DFT results

cadmium zinc indium oxide CdZn2In2O6 (R3m), ε_biax = +0.8% in the (11-20) plane by DFT (PBEsol) => atomic volume 13.6 Å3/atom
yttrium scandium indium nitride YSc2InN4 (I4/mmm), -0.8% [110] uniaxial strain by SevenNet-0 (machine-learned potential) => atomic volume 12.8 Å3/atom